Calculations on a Si atom (in F3Si; bonded to 3 F, and to O of the surface) of reacted SiF4 (split into F3Si (on O) and F (on In)) on bare bixbyite In2O3(111) (coverage 0.56 per nm²) with r2SCAN ΔSCF on r2SCAN+rVV10 geometries (remark: its lab check passed, but had no case like this; other products may be lower) yield a core-level Si 2p3/2 binding energy (from the vacuum level of the adsorbate-free surface, calibrated to one measured line) of 108.98 eV.

Calculations on a single W adatom on Ag(111) under 3% of biaxial compression with transition-state theory on RPBE with r2SCAN+rVV10's prefactor (remark: not checked against measurements; only a scale, as the barrier is under 3 kT) yield a rate per path of hopping in the easiest direction (25 °C) of 5.2e+11 s⁻¹, a rate per path of hopping in the easiest direction (100 °C) of 5.9e+11 s⁻¹, a rate per path of hopping in the easiest direction (250 °C) of 6.9e+11 s⁻¹ and a rate per path of hopping in the easiest direction (400 °C) of 7.5e+11 s⁻¹.

Calculations on three-step thermal ALD of Ru on a (10-11)-oriented Ru substrate, dosing Ru(C5H5)2, O2 and H2 in that order (doses: 10 Pa for 2 s then 100 Pa for 10 s then 100 Pa for 10 s, with 5 s purges) with a mean-field microkinetic model on optB88-vdW//rev-vdW-DF2 (worse than guessing on published processes) (remark: this model missed its lab check; the model has no sink for the precursor's carbon, so any that stays limits growth; no sign that the precursor is stable; the window has gaps) yield a highest temperature of the ALD window (scanned from 50 to 400 °C) of 400 °C.

Calculations on an O atom (bonded to 1 In, 1 Ga and 2 Zn; 3.51 Å from the defect) at an O vacancy (charge +2; the missing O was bonded to 2 In and 1 Zn; nearest metals In at 2.3 Å, Zn at 2.6 Å, Zn at 2.8 Å, In at 2.9 Å and Zn at 3.2 Å) in amorphous In-Ga-Zn oxide (In:Ga:Zn = 2:1:2) with LAK on r2SCAN geometries (remark: such values missed their lab check; a learned potential made the glass) yield a quadrupole coupling C_Q of ¹⁷O of 1.02 MHz.

Calculations on oxidation in aqueous solution of the Si-Si bond in SiF2-Si on an edge of a ten-silicon-atom cage capped with H, mimicking a (100) face, by H2O2 together with HF (3 additional explicit water molecules, 1 M preassociated etchant, stepwise oxidation) with ωB97M-V/C-PCM//B3LYP-D4 (remark: this method missed its lab check) yield a Gibbs energy of the reactant complex relative to the separated reactants (25 °C) of 31.5 kJ/mol, a Gibbs energy of the intermediate relative to the separated reactants (adduct, 25 °C) of 54.1 kJ/mol, a Gibbs energy of the second transition state relative to the separated reactants (Si-O forms, Si-Si breaks, O-O breaks and H transfer, 25 °C) of 72.5 kJ/mol and a Gibbs energy of the product complex relative to the separated reactants (25 °C) of -505.8 kJ/mol.

With DD-PBE0 on HSE06 geometries, we obtain for Te on Si's site next to Te on Si's site in diamond cubic Si (space group Fd-3m) (charge +1, spin 1/2, about C3v symmetry, nucleus: Si with 4 Si at 2.34 to 2.36 Å, 5.75 Å from the atom with the most spin, mean of 3 alike) (remark: probably depends on the cell's size; the isotropic part lacks core polarization) an isotropic ²⁹Si hyperfine coupling a of -17.4 MHz and an axial ²⁹Si hyperfine coupling b (A∥ = a + 2b) of -0.35 MHz.

Calculations on the Cl-for-O substitution in amorphous In-Ga oxide with 1 In to every 1 Ga (O site, originally CN = 3 with r(O–Ga) = 1.85, 1.88, 2.04 Å) with DD-PBE0 (remark: a learned potential made the glass; not checked against measurements; one site in one model) yield a Fermi level, counted upwards from the conduction band minimum, at which the ion takes two electrons and parts into a neutral O vacancy and a distant ion (charge +1) of 0.20 eV.

With r2SCAN with semicore states, we obtain for an O atom (bonded to 2 Ga and 1 Zn at 1.85 to 2.07 Å) in amorphous Ga-Zn oxide (Ga:Zn = 1:1) (defect-free, quenched sample 3) (remark: such values missed their lab check; a learned potential made the glass) a quadrupole coupling C_Q of ¹⁷O of 4.70 MHz.

Calculations on Sc-substituted polar orthorhombic HfO2 with Sc on 6.25% of cation sites and 1.56% of the O sites vacant to compensate it ((111) thin film, in-plane biaxial strain 0%, one Hf30Sc2O63 quasirandom supercell, homogeneous ferroelectric switching along the polar/spacer layer-exchange path) with HSE06 on r2SCAN+rVV10 geometries yield a calculated band gap (at the transition state) of 5.67 eV.

With HSE06+D3(BJ)//r2SCAN+rVV10, we obtain for a Mg adatom on bare MgO(100) (no reaction with the surface) (remark: the same calculation in r2SCAN+rVV10 missed its lab check) a binding energy against the free atom (positive if bound) of 0.62 eV.

Calculations on an F atom (bonded to C; one of 2 alike) of intact adsorbed CF2 on bare AlN(10-10) (coverage 1.08 per nm²) with HSE06 ΔSCF on r2SCAN+rVV10 geometries (remark: not checked against measurements; at best metastable, as a reacted form is lower) yield a core-level F 1s binding-energy shift (relative to F bonded to C in gaseous CF2) of -4.86 eV.

Calculations on a pair of Mn atoms, each substituting for Cu, in Cu (copper) (space group Fm-3m, cubic) (108-site cell, d = 4.39 Å (sites 4.37 Å apart), 2 host neighbours in common, FM-aligned moments) with PBEsol on rescaled r2SCAN geometries (remark: the same calculation in r2SCAN missed its lab check on indium's pairs in Cu and Ag) yield a binding energy (positive if they attract) of 0.047 eV.